formula & symmetry & functional & unit-cell parameter a [Å] & b-axis length [Å] & c-axis lattice parameter [Å] & angle β between the conventional lattice vectors a and c [deg] \\
\hline
Rb₄Mn₂O₅ & C2/c & PBE+U & 7.290 & 17.78 & 7.389 & 103.5 \\